When wurtzite Al0.67Sc0.33N co-doped with Zn (8.33% of cation sites) and Hf (8.33% of cation sites) (stress-free, one quasi-random Al24Sc16Hf4Zn4N48 cell) is calculated with LDA, the clamped static relative permittivity perpendicular to the c axis is 10.54 and the static dielectric constant parallel to c at constant strain, ε∥^S is 19.23.

When a C atom (in a molecule with no bond to the surface; bonded to 3 H and Si; C-Si 1.86 Å; one of 2 alike) of intact adsorbed SiMe3Cl on amorphous Al2O3 bearing 7.2 OH groups per square nanometer (coverage 0.90 per nm²) is calculated with r²SCAN on r²SCAN+rVV10 geometries (remark: one small patch, and a learned potential made the glass; the surface is metastable, as it has a lower form; at best metastable, as a reacted form is lower), the Bader effective charge of carbon in the ground state is -0.73 e, the final-state partial charge on C from Bader analysis, including the charge of the core hole is -1.40 e and the ΔN_Bader of the adsorbate (core-hole state minus ground state, overestimates charge transfer) is 0.05.

When gaseous In(CH2SiMe3)Cl2⁻ (doublet, anion of: dichloro(trimethylsilylmethyl)indium) is calculated with ωB97X-D3(BJ), the Hirshfeld charge on In is 0.23 e, the Hirshfeld charge on the trimethylsilylmethyl ligand is -0.40 e, the lowest net atomic charge on Cl from Hirshfeld population analysis is -0.43 e, the maximum Cl partial atomic charge (Hirshfeld) is -0.40 e, the Hirshfeld spin population on the In atom is 0.69 and the Hirshfeld spin population on the trimethylsilylmethyl ligand is 0.17.

When the reaction SiCl2(g) + Cl* → SiCl3* (insertion in a surface bond) at a surface Si atom on Cl/Si(001)-(2×1) with ε∥ = −1.5% (2.29 nm² cell) is calculated with transition-state theory on ωB97M-V//r²SCAN+rVV10 (remark: not checked against measurements), the log10 of the rate constant in s⁻¹ from the adsorbed state at 800 °C is 8.7.

We ran LAK + Boltzmann transport with a constant mean free path on YAg2In [Fm-3m, #225] (r2SCAN structure) (remark: not checked against measurements) and found that its transverse orbital magnetoresistance Δρ/ρ at Bλ = 100 T nm (averaged over three axes) is 1.9 %, its transverse orbital magnetoresistance Δρ/ρ at Bλ = 1000 T nm (averaged over three axes) is 56 %, its longitudinal orbital MR (three-axis average, field × mean free path = 100 T nm) is 1.2 % and its longitudinal orbital MR (three-axis average, field × mean free path = 1000 T nm) is 17 %.

We ran r²SCAN on rescaled RPBE geometries on O trapped at a vacancy in Ni [Fm-3m] (ferromagnetic, vacancies in equilibrium, under 1 bar each of H2O and H2, if no compound forms) (remark: not checked against measurements; this functional tends to overestimate metals' moments) and found that its log₁₀ solubility of O (O/host atomic ratio) at 100 °C is -41.0, its log₁₀ solubility of O (O/host atomic ratio) at 400 °C is -23.1 and its log₁₀ solubility of O (O/host atomic ratio) at 800 °C is -14.6.

We ran PBEsol on HSE06 geometries on the model's 64 O atoms bonded to two Si in the amorphous SiO2 in a stack of SiO2-covered 4H-SiC(1-100) (remark: atoms' shifts narrowly missed their lab check; one small model of the interface) and found that its average initial-state O 1s core-level shift relative to the mean binding energy inside the amorphous SiO2 is 0.00 eV, its lower end of the range of initial-state O 1s binding energy shifts from the average line inside the amorphous SiO2 is -0.38 eV and its upper end of the range of initial-state O 1s binding-energy shifts from the average line inside the a-SiO2 is 0.46 eV.

We ran rev-vdW-DF2 on HMe-amd adsorbed on Al/Co-terminated CoAl(110) (HMe-amd: N,N'-dimethylacetamidine) (remark: this method missed its lab check on binding energies) and found that its free energy of adsorption with harmonic vibrational contributions at 200 °C and 10 Pa is -0.26 eV, its free energy of adsorption with harmonic vibrational contributions at 300 °C and 10 Pa is 0.07 eV and its free energy of adsorption with harmonic vibrational contributions at 400 °C and 10 Pa is 0.39 eV.

We ran r²SCAN+rVV10 on a parallel bilayer of ZrS2 on GaSe sliding from AbbA BcA to AbbA CaB stacking (sites lettered from the bottom, anions in capitals, strained to a common lattice) (remark: not checked against measurements) and found that its sliding barrier (out of AbbA BcA stacking) is 19.64 meV per unit cell, its sliding barrier per area (out of AbbA BcA stacking) is 1.643 meV/Å² and its sliding barrier (out of AbbA CaB stacking) is 6.68 meV per unit cell.

When Lu2Ni12As7 [P-6, #174] (r2SCAN structure) is calculated with PBEsol, the ⟨vF⟩ is 1.99 ×10⁵ m/s.

We ran r²SCAN+rVV10 on the reaction Si-F + H2 → Si-H + HF of one molecule with one Si-F bond in fluorosilicate glass (SiOF) with 7% F (modelled as Si36F8O68) (at one 1.59 Å bond picked for a low transition state, with the attacked Si bonded to F at 1.59, O at 1.60, O at 1.60 and O at 1.62 Å, and the leaving F to 1 Si) (remark: this method missed its lab check on reaction energies; the glass is a bond-switching model) and found that its G(products) − G(reactants) at 25 °C with the by-product in the gas phase and each gas at 1 bar is 1.53 eV, its G(products) − G(reactants) at 400 °C with the by-product in the gas phase and each gas at 1 bar is 1.45 eV and its G(products) − G(reactants) at 900 °C with the by-product in the gas phase and each gas at 1 bar is 1.37 eV.

When an O atom (bonded to 1 In and 2 Ga; 2.43 Å from the defect) at interstitial H (charge -1; as H on metal; nearest metals Zn at 1.5 Å, Ga at 2.1 Å, In at 3.3 Å, Zn at 3.4 Å and Ga at 3.5 Å) in amorphous In-Ga-Zn oxide (In:Ga:Zn = 1:2:1) is calculated with HSE06 on r²SCAN geometries (remark: such values missed their lab check; a learned potential made the glass; usually not the lowest form at this charge; includes a lasting rearrangement of the glass), the oxygen-17 quadrupolar coupling C_Q is 5.94 MHz.

When a Hf atom (bonded to 4 Cl, and to O of the surface) of intact adsorbed HfCl4 on bare MgO(100) surface (coverage 0.71 per nm²) is calculated with r²SCAN on r²SCAN+rVV10 geometries (remark: a bond of the surface opens), the Bader effective charge of hafnium in the ground state is 2.39 e.

When HCl adsorbed on Ir(111) is calculated with optB88-vdW//rev-vdW-DF2 (remark: the same calculation in rev-vdW-DF2 missed its lab check), the adsorption energy, with more negative values meaning stronger binding is -0.28 eV.

When P42/nmc-phase HfO2 whose cation sites are 3.12% Ba and whose O sites are 1.56% vacant, the vacancies compensating the dopant (clamped to the polar phase's (111) plane at +1% biaxial strain, in its own lowest orientation, one quasi-random Hf31BaO63 cell) is calculated with LDA (remark: not checked against measurements; the tetragonal cell is distorted, and is tetragonal only on average), the direction-averaged optical permittivity is 5.17.

When the reaction SiCl* → Cl* + Si* on Si-terminated ZrSi2(021) (axes c < a < b) is calculated with r²SCAN+rVV10//rev-vdW-DF2 (remark: the same calculation in rev-vdW-DF2 missed its lab check), the energy barrier for the surface reaction from the adsorbed initial state is 0.83 eV.

When gaseous SiMe(OEt)2 (name: diethoxo(methyl)silicon) is calculated with binary-encounter-Bethe (BEB) theory on Hartree-Fock orbitals with an ωB97M-V threshold (remark: not checked against measurements), the total electron ionization (EI) cross-section maximum is 19.1 Å² and the incident electron energy at maximum ionization cross section is 78 eV.

When an In atom (bonded to 6 O; 3.81 Å from the defect) at an O vacancy holding two H (charge +2; as one H on metal and a hydroxyl; the missing O was bonded to 1 In and 2 Ga; nearest metals Ga at 1.6 Å, Ga at 2.0 Å, In at 2.6 Å, Ga at 3.2 Å and Ga at 3.3 Å) in amorphous oxide with a metal composition of In:Ga:Zn = 1:4:1 is calculated with HSE06 on r²SCAN geometries (remark: such values missed their lab check, which had only other elements; a learned potential made the glass), the ¹¹⁵In NQCC (C_Q) is -206 MHz.

We ran HSE06 on a Ti vacancy in a stack of amorphous HfO2 between TiN(001) electrodes with 5.2 more O per nm² (in the electrode's outer plane at interface 1, at a site bonded to 5 N + 1 O, 8.6×10¹³ per cm²) (remark: one site in one model; includes another atom's leaving its site; a hybrid's energy for a metal is a doubtful reference; not checked against measurements) and found that its formation energy at the electrode's Fermi level (against hcp Ti) is 4.29 eV.

We ran r²SCAN+rVV10//rev-vdW-DF2 on the H-transfer step from adsorbed CH3C(O)NCH to the Cu(111) surface, CH3C(O)NCH* → CH3C(O)NC* + H* (remark: the same calculation in rev-vdW-DF2 missed its lab check) and found that its energy barrier for the surface reaction from the adsorbed initial state is 0.87 eV.

We ran rev-vdW-DF2//r²SCAN+rVV10 on the reaction SiH2* → Si* + H2(g) (elimination from an adsorbed fragment; the group's H leaves with one of its own H atoms) bridging the two atoms of one dimer (Ge and Ge) on otherwise unpassivated Si(001)-(2×1) with Ge in the topmost layer (2.36 nm² cell) (remark: not checked against measurements; a higher saddle may lie on the way) and found that its forward reaction barrier, Ea,fwd is 1.66 eV and its reverse activation energy from the adsorbed products is 0.49 eV.

When the gas-phase dissociation GeBrI3 → GeI3 + Br is calculated with ωB97M-V//ωB97X-D3(BJ) (remark: not checked against measurements), the BDE(0 K) is 2.85 eV.

We ran r²SCAN+rVV10 on the reaction O-H* + Si(nPr)Cl3 → O-Si(nPr)Cl2* + HCl (first ligand exchange) on hydroxylated monoclinic HfO2(-111) with 2.3 terminal and 2.3 bridging OH/nm² (1.31 nm² cell) (remark: this method missed its lab check on barriers; a lower path may exist) and found that its Ea (relative to the path's starting point) is 0.48 eV, its apparent activation energy (TS relative to the separated reactants) is 0.00 eV, its ΔE‡_rev (referenced to an intermediate) is 1.91 eV and its overall activation energy, largest rise from any state to a later one, with desorption included is 0.89 eV.

We ran transition-state theory on optB88-vdW//r²SCAN+rVV10 on H2 adsorbed on a full inhibitor layer of methanesulfonic acid (bound by MeSO3H + OH* → CH3SO3* + H2O; 3.4 per nm²) on amorphous SiO2 surface bearing 4.1 OH groups per nm² (1.45 nm² cell) (remark: r2SCAN+rVV10 missed its lab check on layers' densities and losses; one patch of a glass that a learned potential made; the slab has a lower form) and found that its activation energy for molecular desorption from the Arrhenius equation at 250 °C is 0.06 eV, its log10 of the molecular desorption rate constant in s⁻¹ at 150 °C is 12.0, its log10 of the molecular desorption rate constant in s⁻¹ at 250 °C is 12.2, its log10 of the molecular desorption rate constant in s⁻¹ at 350 °C is 12.3 and its log10 of the molecular desorption rate constant in s⁻¹ at 450 °C is 12.3.

When As_i in ferroelectric LiTaO3 [R3c, #161] is calculated with HSE06 (remark: a lower state may be missing; the host's gap is unsure; this method missed its lab check), the E(-/3-) - E_VBM is 4.63 eV and the E_CBM - E(-/3-) is 0.86 eV.

When gaseous GeCl3(NiPr2) (name: trichloro(diisopropylamino)germane) is calculated with ωB97M-V//ωB97X-D3(BJ) (remark: not checked against measurements), the vertical IE is 8.63 eV, the adiabatic IP is 8.11 eV, the adiabatic electron affinity is 1.35 eV and the anion VDE is 3.08 eV.

When the reaction GaCH3(g) → GaCH3* (adsorption of a growth species) on clean GaAs(001)-c(4×4)β (1.28 nm² cell) is calculated with rev-vdW-DF2//r²SCAN+rVV10 (remark: not checked against measurements; includes a rearrangement of the surface), the adsorption energy E_ads (negative if bound) is -1.63 eV.

When charge-compensated La/Sc co-doped polar orthorhombic Hf0.5Zr0.5O2 (Pca2_1) with La on 3.12% and Sc on 3.12% of cation sites and vacancies on 1.56% of O sites (stress-free, one quasi-random Hf15Zr15LaScO63 cell, single domain, axis 1 the long one and 3 along the polarization as counted from fluorite) is calculated with LDA (remark: not checked against measurements), the elastic constant C44 is 87 GPa, the elastic constant C55 is 89 GPa and the elastic constant C66 is 122 GPa.

When Mo(NH)F* dissociation to MoNF* and H* on the Mo/N termination of β-Mo2N(001) is calculated with rev-vdW-DF2, the N-H separation at the saddle point for the dissociating bond is 1.50 Å, the modulus of the imaginary harmonic frequency of the transition structure on a rigid slab is 1317 cm^-1, the net Bader charge of the adsorbate at the transition state is -0.88 e and the ZPVE correction to the forward barrier height is -0.16 eV.

When intact adsorbed CO on bare Al(111) (coverage 0.91 per nm²) is calculated with r²SCAN on r²SCAN+rVV10 geometries, the work function with the adsorbate present is 4.19 eV.

We ran r²SCAN (VASP) on carbon replacing germanium at the intrinsic stacking fault on the (111) plane in Ge [Fd-3m, #227] (charge 0) and found that its ΔV_rel at a site remote from the fault plane is -26.4 Å³.

We ran HSE06 on Co_B in cubic BAs and found that its nearest-neighbour distance dNN of Co (neighbour: As), charge +1 is 2.25 Å, its off-center displacement of Co (charge state +1) is 0.02 Å, its nearest-neighbour distance dNN of Co (neighbour: As), charge 0 is 2.23 Å, its off-center displacement of Co (charge state 0) is 0.01 Å, its nearest-neighbour distance dNN of Co (neighbour: As), charge -1 is 2.22 Å and its off-center displacement of Co (charge state -1) is 0.02 Å.